Computed values

## hexagonal AlTe (P6$_3$/mmc)
TASK results
calculated energy band gap: 1.80 eV

## hexagonal TiCu$_3$Al$_2$ (P6$_3$/mmc)
r2SCAN results
atomic volume: 13.5 Å³ per atom

## tetragonal MgGaAlTe$_4$ (I$\bar{4}$)
r2SCAN results
optical dielectric constant calculated with r2SCAN: 6.94

## benitoite-type BaSi$_4$O$_9$
r2SCAN results
optical dielectric constant calculated with r2SCAN: 2.75

## (100) tetragonal Nd$_4$GeTe$_3$ surface (I4/mmm)
r2SCAN results
E$_{vac}$ − E$_F$: 3.02 eV

## Cu5Sn2Te7 (C2)
r²SCAN+rVV10 results
formation energy: -0.16 eV atom⁻¹

## Ta3C2 (R-3m), (01-18) surface
r2SCAN results
γ$_{surf}$: 2.61 J/m^2

## monoclinic Zr$_2$Fe$_2$Ni$_5$ (C2/m)
r2SCAN results
net magnetic moment μ: 0.67 μB per atom

## hexagonal Ag$_3$Ta$_7$O$_{19}$ (P6$_3$/m)
r²SCAN with spin-orbit coupling results
r2SCAN spin splitting at the valence band maximum: 0.000 meV
linear spin-splitting coefficient at the valence band maximum (r2SCAN): 0.00 eV Å
Rashba contribution to the spin texture at the valence band edge (r2SCAN): 0.00 %
CB-edge spin splitting Δ$_c$ from r2SCAN: 0.000 meV
linear spin-splitting coefficient at the conduction band minimum (r2SCAN): 0.00 eV Å

## rhombohedral Sr$_2$CuGa (R3m)
isotropic Eliashberg theory in r²SCAN results
isotropic Migdal–Eliashberg critical temperature: 0.0 K

## monoclinic Zn$_3$Te$_2$Se (Cc)
r2SCAN results
crystal density: 5.53 g cm⁻³
decomposition energy ΔE$_d$ (compound minus competing phases): 14 meV per atom
atomisation energy per atom: 2.56 eV atom⁻¹

## CsCl-type YAg
r²SCAN with the coupling to phonons results
Sommerfeld coefficient γ (r2SCAN, SOC-corrected where applicable): 3.53 mJ/(mol K²)

## KMn3O6 (Cm), temperature: 300, mass of: K, mass: 1.0
Boltzmann equation in r²SCAN+U, with K's mass set to 1 results
remark: without scattering by spins
κ$_{ph}$ along b (300 K, Peierls–Boltzmann equation, r²SCAN+U, mass substitution on one element): 33.64 W/m·K
c-axis lattice thermal conductivity at room temperature from the Boltzmann transport equation in r2SCAN+U with the atomic mass of one element modified: 4.27 W/m·K

## tetragonal Ga$_2$TeS$_2$ (I4$_1$md)
r²SCANh results
ion-clamped dielectric constant: 5.60
lowest Γ-point optical vibrational wavenumber: 54 cm-1
ω$_{max}$(Γ) with LO–TO splitting: 391 cm-1

## BaRh2B2 (I4/mmm)
r2SCAN results
crystal density: 6.93 g cm⁻³
decomposition energy ΔE$_d$ (compound minus competing phases): -44 meV per atom
atomisation energy per atom: 5.64 eV atom⁻¹
DOS(E$_F$): 0.22 per eV per atom

## Zr8Sn (Cmcm)
r2SCAN results
net magnetic moment μ: 0.00 μB per atom